First-principles data

aqueous-phase reaction between HOCl and GeH(GeH3)3 forming HCl and GeH(GeH3)2(OGeH3), 1 mol dm⁻³ in pure water, undissociated forms, no explicit solvent; ωB97M-V/C-PCM//B3LYP-D4 (remark: checked against only a few measurements); Gibbs energy of reaction at 25 °C -246.4 kJ/mol
an extra Co atom in amorphous Na2Si2O5, charge +2, mean over cells' lowest sites; r2SCAN meta-GGA (remark: this method missed its lab check; a learned potential made the glass); distance from Co to its nearest atom 1.89 Å
non-crystalline In-Zn oxide of metal composition In:Zn = 1:5, Zn atom (bonded to 3 O; to 4 O without the defect; 2.74 Å from the defect) at an O vacancy with one H 2.7 Å away (charge -1; as H on metal; the missing O was bonded to 4 Zn; the metals nearest to the vacant site are Zn at 1.6 Å, Zn at 1.7 Å, Zn at 1.7 Å, Zn at 2.8 Å and Zn at 3.1 Å); HSE06 on r2SCAN geometries (remark: such values missed their lab check; a learned potential made the glass; metals trap two of the electrons, and in HSE06 such forms are almost never as stable as charge +1); quadrupole coupling C_Q of ⁶⁷Zn 54.2 MHz
hexagonal MoC (space group P-6m2), Ge diffusing interstitially; r2SCAN meta-GGA; Bader charge of Ge (in the lowest state) -0.04 e; magnetic moment of Ge (in the lowest state) 0 μB; relaxation volume (in the lowest state) 16.0 Å³; shortest Ge-C distance (in the lowest state) 2.01 Å; shortest Ge-Mo distance (in the lowest state) 2.27 Å
MgO(111) covered with bridging OH at 13.1 per square nanometre, band of the antisymmetric C-H stretch of CH3 bonded to N (3 modes per cell) at the reacting site after the step O-H* + Hf(NMe2)4 → O-Hf(NMe2)3* + HNMe2, cell covering 0.9 square nanometres; DFT (PBEsol) (remark: such values missed their lab check in r2SCAN+rVV10; the product may have lower forms); harmonic wavenumber (intensity-weighted mean) 2976 cm-1
TaN (space group P-62m), ε-phase structure, in tension along [2-1-10], other stresses relaxed; DFT (PBEsol) (remark: the same calculation in r2SCAN missed its lab check); ideal tensile strength (first peak of the true stress) 59.6 GPa
reaction Co(acac)2(g) + 2 SiH3N(CH3)2(g) → CoSi2(s) + 2 HN(CH3)2(g) + 2 CH3CCH(g) + 2 HCHO(g) + 2 CO(g) + 3 H2(g), acac: acetylacetonate; optB88-vdW//rev-vdW-DF2 (remark: this method missed its lab check, putting depositions too far uphill); electronic reaction energy 7.51 eV; reaction free energy with each gas at 1 bar (200 °C) 1.23 eV; reaction free energy with each gas at 1 bar (300 °C) 0.06 eV; reaction free energy with each gas at 1 bar (400 °C) -1.10 eV
monoclinic HfO2, complex formed by Ti incorporated on the Hf sublattice and S incorporated on the O sublattice, charge +1, spin 1/2, on the O site with 3 Hf at a mean 2.08 Å, about C1 symmetry, nucleus: S with 1 O at 2.27 Å, 1 Ti at 2.32 Å and 3 Hf at 2.49 to 2.87 Å, part of the defect and with the most spin; HSE06 hybrid DFT (remark: this charge is never the stable one; the isotropic part lacks core polarization); isotropic ³³S hyperfine coupling a 41.9 MHz; axial ³³S hyperfine coupling b (A∥ = a + 2b) 52.8 MHz
hydroxylated monoclinic ZrO2(-111), with 4.5 bridging OH per nm², N atom (bonded to 2 C and Si) of intact adsorbed SiH3(NiPr2), coverage 0.75 per nm²; PBEsol ΔSCF on r2SCAN+rVV10 geometries (remark: its lab check passed, but had no case like this; a bond of the surface opens); core-level N 1s binding energy (from the vacuum level of the adsorbate-free surface, calibrated to one measured line) 402.12 eV
SiO2 on the polar faces of 4H-SiC, Si dangling bond (backed by three O) with added Cl (charge 0; 5.0 Å into the amorphous SiO2 from the interface at the Si face (0001) of 4H-SiC; nearest its centre are Cl at 1.0 Å, Si at 1.0 Å and O at 2.1 Å) in a stack; PBEsol on HSE06 geometries (remark: atoms' shifts narrowly missed their lab check; one small model of the interface); initial-state O 1s binding-energy shift caused by the defect (one atom 3.9 Å from the defect's centre) 0.08 eV; initial-state Si 2p binding-energy shift caused by the defect (one atom 3.9 Å from the defect's centre) 0.00 eV; initial-state O 1s binding-energy shift caused by the defect (mean over 2 atoms 4.0 Å from the defect's centre) -0.01 eV; initial-state O 1s binding-energy shift caused by the defect (one atom 4.2 Å from the defect's centre) 0.07 eV; initial-state Si 2p binding-energy shift caused by the defect (one atom 4.4 Å from the defect's centre) -0.03 eV
cleavage of HCHO* into HCO* + H* on a D0₂₃ ZrAl3(110) slab terminated by Al; optB88-vdW//rev-vdW-DF2 (remark: the same calculation in rev-vdW-DF2 missed its lab check); activation barrier from the adsorbed reactant 1.15 eV; energy of the transition state relative to the gas-phase reactant -0.78 eV
reaction Hf(NH3)Cp2* → Hf(NH3)(Cp)* + (Cp)* on Hf/N-terminated HfN(100); r2SCAN+rVV10//rev-vdW-DF2 (remark: the same calculation in rev-vdW-DF2 missed its lab check; the barrier may be far too high, as the path may not begin at the reactant's lowest pose); activation barrier from the adsorbed reactant 0.84 eV
non-crystalline Ga-Zn oxide of metal composition Ga:Zn = 1:2, O atom (bonded to 1 Ga and 3 Zn at 1.91 to 2.12 Å), quenched sample no. 7, free of defects; r2SCAN with semicore states (remark: such values missed their lab check; a learned potential made the glass); quadrupole coupling C_Q of ¹⁷O -3.55 MHz
amorphous indium gallium oxide (In:Ga = 1:2 in atomic ratio) with interstitial oxygen, mean value over the sites; r2SCAN meta-GGA (remark: a learned potential made the glass; not checked against measurements; it may sooner change its charge at most sites; a lower hop is often missed); lowest single-hop barrier (charge 0, the O-O bond passes to another pair of O) 1.11 eV
CH adsorbed on Si-terminated MnP-type RhSi(011) (axes b < a < c) precovered with 12.6 Si per nm², 1.58 nm² cell; rev-vdW-DF2 (remark: this method missed its lab check on clean surfaces; the search may have missed a lower arrangement of the layer); formation energy (against CH4(g) and H2(g)) 0.12 eV; change in adsorption energy from the clean surface (positive if weaker) -1.85 eV
tetragonal SrTiO3 (space group I4/mcm), vanadium (V, which isn't a vacancy) on Ti's site, charge -1, spin 1, about C1 symmetry, nucleus: V with 6 O at 1.96 to 2.03 Å, part of the defect and with the most spin; PBEsol on HSE06 geometries (remark: transition-metal guests' couplings missed their lab check; some of the distortion may be the host's own; the orbital term is left out, and may be large); isotropic ⁵¹V hyperfine coupling a -86.5 MHz; axial ⁵¹V hyperfine coupling b (A∥ = a + 2b) 36.3 MHz
non-crystalline Ga-Zn oxide of metal composition Ga:Zn = 5:1, O atom (bonded to 3 Ga at 1.82 to 2.12 Å), quenched sample no. 5, free of defects; LAK on r2SCAN geometries (remark: such values missed their lab check; a learned potential made the glass); quadrupole coupling C_Q of ¹⁷O 4.94 MHz
NiF2 surface with (110) orientation, reaction Ni* + F* + Ga(NMe2)3(g) → Ni(NMe2)* + GaF(NMe2)2(g) at a top Ni atom (originally bonded to 5 F), simulation cell with a 1.20 nm² cross-section parallel to the surface; HSE06-D3(BJ)//r2SCAN+rVV10 (remark: not checked against measurements); reaction energy of the ligand's uptake 0.80 eV
bare Ru(0001) surface, surface Ru atom (bonded to H and 9 Ru, and to Al of the adsorbate; level with the adsorbate-free surface's top heavy atom; one of 3 alike) beside intact adsorbed AlH3(NMe3), surface coverage 0.99 nm⁻²; PBEsol ΔSCF on r2SCAN+rVV10 geometries (remark: its lab check passed, but had no case like this); core-level Ru 3d5/2 binding energy (from the Fermi level, calibrated to one measured line) 279.73 eV; core-level Ru 3d5/2 binding-energy shift (relative to the substrate's own line) -0.26 eV
normal-density amorphous SiO2 generated by bond switching, one HCl molecule, at one cell's bottleneck, in a ring of 7 Si and 7 O atoms, centred 2.36 Å from the nearest atom of the undisturbed glass, closest contact H to O 1.47 Å; transition-state theory on r2SCAN+rVV10 (remark: not checked against measurements; the glass is a bond-switching model; may hold only below about 10^5 Pa; uncertain by an order of magnitude or more; a real film may be far more permeable); log10 of the permeability in mol/(m s Pa) (that cell's, dilute gas, 25 °C) -33.0
Hf-doped BaZrO3 perovskite (2 Hf replacing Zr per 8 f.u.), one quasi-random cell, stress-free, space group Cmcm, pseudocubic axes a ≤ b ≤ c; r2SCAN+rVV10 (remark: not checked against measurements; its symmetry isn't settled); lattice constant a 4.187 Å; lattice constant b 4.187 Å; lattice constant c 4.187 Å; volume per formula unit 73.41 Å³; mean bond angle at the anions that join octahedra 178.7 degrees
monoclinic (P21/c) HfO2 with Sc on 12.5% of the cation sites and compensating vacancies on 3.12% of the O sites, clamped to the polar phase's (001) plane at 0% biaxial strain, in its own lowest orientation, one quasi-random Hf28Sc4O62 cell; r2SCAN+rVV10; effective coordination number of Sc 6.1; mean bond length of Sc 2.118 Å; effective coordination number of Hf 6.6; mean bond length of Hf 2.117 Å; effective coordination number of O 3.4; mean bond length of O 2.118 Å
Si–O bond cleavage in Si(OSiH3)F2-OSiH3 (a cluster model of SiO2) by OH⁻ in aqueous solution, microsolvated by 6 extra waters, 1 mol/L etchant, associative route; ωB97M-V/C-PCM//B3LYP-D4 (remark: this method missed its lab check; in ωB97M-V/SMD it lies below a neighboring minimum, so is no barrier from that side); Gibbs energy of the fifth transition state relative to the separated reactants (Si-O breaks, 25 °C) 6.7 kJ/mol
atomic Br on Br-precovered Mo(321) (7.2 Br/nm²), 1.11 nm² of surface per periodic cell; optB88-vdW//rev-vdW-DF2 (remark: the same calculation in rev-vdW-DF2 missed its lab check on clean surfaces); adsorption energy (negative if bound) -3.30 eV; change in adsorption energy from the clean surface (positive if weaker) 0.94 eV
interstitial H near the interface of SiO2 on Si0.75Ge0.25(110) strained to Si, 0.4 Å into the amorphous SiO2 from interface 1, bonded to 1 Si at charge +1, bonded to 1 Si at charge -1; HSE06 hybrid DFT (remark: one site in one model; one charge is only metastable; this method missed its lab check; includes rebonding); vertical level above valence band of Si0.75Ge0.25 (charge 0 to +1) -0.17 eV; relaxation energy after the vertical transition (charge 0 to +1) 1.22 eV; mass-weighted displacement ΔQ between the charge states (+1/0) 10.4 amu^½ Å
Nb interstitial within a freestanding 2H-MoS2 monolayer; r2SCAN+rVV10 (remark: the same atoms are lower as another defect; such values missed their lab check); transition level above valence band (0/-1) 1.18 eV; transition level below conduction band (0/-1) 0.59 eV; transition level relative to the vacuum level (0/-1) -4.98 eV
diffusion of the pair of substitutional As and a vacancy on Si sites along the Σ3 (111)[1-10] symmetric tilt grain boundary in diamond-cubic Si, charge state 0; HSE06 hybrid DFT (remark: not checked against measurements); segregation energy from the same defect in bulk Si (negative if bound) -0.02 eV
gaseous WMe6, name: hexamethyltungsten; binary-encounter-Bethe (BEB) theory on G0W0 levels//ωB97X-D3(BJ) (remark: not checked against measurements); total electron-impact ionization cross section at 70 eV 27.2 Å²; total electron-impact ionization cross section at 100 eV 26.0 Å²; total electron-impact ionization cross section at 200 eV 20.1 Å²; total electron-impact ionization cross section at 500 eV 11.6 Å²; total electron-impact ionization cross section at 1000 eV 6.96 Å²
N vacancy near the interface of a Si3N4 layer on the polar faces of GaN, 6.0 Å deep in GaN from interface 2, the N-polar (000-1) face of GaN in contact with Si3N4, 4-fold Ga coordinated; HSE06 hybrid DFT (remark: one site in one model); largest Hirshfeld spin of one atom, on Ga (charge state 0) 0.17 μB
w-AlN, complex formed by Zr incorporated on the Al sublattice and S incorporated on the N sublattice, charge 0, spin 1, about C3v symmetry, nucleus: Al with 4 N at 1.83 to 1.91 Å, 3.2 Å from the atom with the most spin, mean of 6 alike; r2SCAN on HSE06 geometries (remark: the sign means little, as η is near 1); quadrupole coupling eQVzz/h of ²⁷Al -3.69 MHz
vitreous Zn2SiO4, reaction Si-O + CH3OH → Si-OCH3 + H-O of one molecule with one Si-O bond, average of 3 typical bonds; rev-vdW-DF2 on r2SCAN+rVV10 geometries (remark: the same calculation in r2SCAN+rVV10 missed its lab check on reaction energies; a learned potential made the glass; the search is unsure in glasses with a metal; at some sites the attacked bond doesn't fully break; at some sites it includes a lasting rearrangement of the glass); reaction energy (from the free gas and the empty glass, negative if favourable) 2.30 eV
the gas-phase abstraction Mo((CH3)3CN)2Cl2 + H → Mo(CH3C(CH2)(CH3)N)((CH3)3CN)Cl2 + H2; ωB97M-V//ωB97X-D3(BJ) (remark: this method missed its lab check on activation energies); activation enthalpy at 298 K (from separated reactants, doublet path) 42.0 kJ/mol